First-principles data

Crystal, System, Functional, Remark, "Segregation energy at the most stable site, relative to a substitutional site in bulk Ru (negative = favorable segregation) [eV]"
Cl at the Σ7 (0001) twist grain boundary in hcp Ru, one solute atom per 1.33 nm², PBEsol, the same calculation in r2SCAN missed its lab check, -1.25